Calculated properties

[r2SCAN+SOC] MnRhAgSn (F4̄3m, No. 216): net magnetic moment = 1.1 μB/atom
[GGA-PBEsol] TaCo₄Au (F4̄3m, No. 216), antiferromagnetic order between adjacent (001) planes (remark: doubtful): net magnetic moment = 0.0 μB/atom
[HSE06+D3] OsHBr2Cl4 (C2/m), -3% biaxial strain in the (100) plane, other dimensions held: net magnetic moment = 0.4 μB/atom
[r2SCAN+rVV10] Co₂Ga₂Se₅ (P3̄m1, No. 164): net magnetic moment = 0.2 μB/atom
[HSE06] VZnCd2Pb3 (C2/m), on the lattice of VZnCd2Ga3: net magnetic moment = 0.4 μB/atom
[EV93] UIrSi (Pnma, No. 62), under biaxial strain of +1% in the (001) plane: net magnetic moment = 0.5 μB/atom
[HSE06] Mn₂Fe₃In₄ (P3̄m1, No. 164), external pressure of 12 GPa: net magnetic moment = 1.7 μB/atom
[GGA-PBEsol] ZrV₃O₈ (Cm, No. 8): net magnetic moment = 0.2 μB/atom
[HSE06] Fe₂Ni₉Pb (P4/mmm, No. 123), at the lattice parameters of Fe₂Ni₉Ge: net magnetic moment = 1.1 μB/atom
[LDA] K2NiF4-type Sr₂VO₄: net magnetic moment = 0.1 μB/atom
[r2SCAN-L] Mn₃GaVSe₈ (R3m, No. 160), under biaxial strain of +0.5% in the (0001) plane (remark: doubtful): net magnetic moment = 0.5 μB/atom
[HISS] GdPdGe (P6̄2m, No. 189): net magnetic moment = 2.4 μB/atom